Computed values

compound	space group	case	functional	remark	result
Nb4B2SnGe	P-6m2	-	r2SCAN	-	heat of formation -0.53 eV atom⁻¹
monoclinic NbAlO4	-	-	LDA	-	theoretical direct gap Eg,dir 3.701 eV
Ca6SeTe3S2	C2	-	HSE06	-	theoretical direct gap Eg,dir 2.863 eV
GaZn2YMg	I-4m2	-	MACE-MPA-0 (machine-learned potential)	-	heat of formation -0.34 eV atom⁻¹
Sc2GeS	R-3m	-	PET-OMat-S (machine-learned potential)	-	B0 78 GPa
Pb5Mg2S4Se3	R3m	-	HISS	-	average volume per atom 25.0 Å³ per atom
Zn2CdTeO6	R3	-	r2SCAN-L	-	average volume per atom 11.8 Å³ per atom
Ni3Au2Bi	P-6m2	-	optB88-vdW	without LO-TO splitting	highest-frequency Γ mode without LO–TO splitting 246 cm^-1
W7Ge	Pm-3	with the lattice vectors of V7Ge	HSE06	-	theoretical energy band gap 0.00 eV
In4CuP4Se	R3m	-	WC	-	average DOS within approximately ±0.2 eV of the Fermi level 0.337 states/eV per atom
Ga8N5P3	P3m1	-	PBEsol	without LO-TO splitting	highest-frequency Γ mode without LO–TO splitting 640 cm^-1
HgMgLiP	F-43m	-	SCAN+rVV10	-	heat of formation -0.41 eV atom⁻¹
CuSrAsF	P4/nmm	sheared by +2.25% between the [100] and [001] axes	SevenNet-0 (machine-learned potential)	without LO-TO splitting	highest-frequency Γ mode without LO–TO splitting 279 cm^-1
Zr2Sc2Si3GeAs4	Fmm2	-	r2SCAN	-	average distance from Si to its 8 nearest neighbors 2.736 Å
AlZn3	P-1	-	HISS	-	average DOS within approximately ±0.4 eV of the Fermi level 0.241 states/eV per atom
YTiInAl	P4mm	-	WC	not the ground state	average DOS within approximately ±0.2 eV of the Fermi level 0.766 states/eV per atom; average band velocity magnitude at EF 2.626 10⁵ m/s; spin polarization near the Fermi level 8.68 %; maximum local spin moment 0.737 μ_B
SbF3	Cmcm	-	PET-OMat-S+D3(BJ) (machine-learned potential)	without LO-TO splitting	highest-frequency Γ mode without LO–TO splitting 458 cm^-1
Ga2Al3Sb5	I-4m2	-	vdW-DF3-opt1	-	average volume per atom 29.2 Å³ per atom
CdHgS2	I-42d	-	PBEsol	doubtful: two programs disagree under PBEsol	lattice thermal conductivity at 300 K, averaged over x, y and z 1.636 W m⁻¹ K⁻¹; κ_lat ⊥ c at 300 K 1.601 W m⁻¹ K⁻¹; mean phonon thermal conductivity κph at 300 K, excluding phonon-isotope scattering 1.648 W m⁻¹ K⁻¹
Co4NiCu	F-43m	-	PBEsol+DMFT	-	largest long-lived d-shell local moment in the paramagnetic state 0.983 μ_B; largest instantaneous d-shell magnetic moment 1.629 μ_B; ratio of the quasiparticle effective mass to the band mass 2.836
GaIn5AsPSb4	Cm	+1% uniaxial deformation along [100], cell otherwise fixed	PET-MAD-S 1.6 (machine-learned potential)	-	elastic strain energy 0.696 meV per atom; uniaxial tensile stress (negative in compression) 0.714 GPa
Bi6Ca4O13	Amm2	at 10 GPa	PBEsol	-	lowest optical phonon frequency at Γ (imaginary shown as negative) 56.48 cm^-1
SnGe6Si	P3m1	-	r2SCAN	-	average volume per atom 23.9 Å³ per atom
NbBaNO2	P4mm	-	r2SCAN	-	average volume per atom 14.6 Å³ per atom